DFT (PBE) predicts that a 2D sheet of TiPtSTe3 (-1.5% in-plane biaxial strain) has a D(E) averaged from about 0.2 eV below to about 0.2 eV above EF of 0.283 states/eV per atom.
DFT (PBE) predicts that HgCdSe2 in P3m1, no. 156 has a V/N of 30 Å3/atom.
DFT (PBE) gives Mg2ZnO3 in I4/mmm, no. 139 (+1.5% shear, axes [001] and [110]) a theoretical direct gap Eg,dir of 3.400 eV.
DFT (PBE) predicts that LaGe in Pnma, no. 62 (remark: doubtful: it includes the strain energy of another functional's geometry) has a ΔHf of -0.8 eV per atom.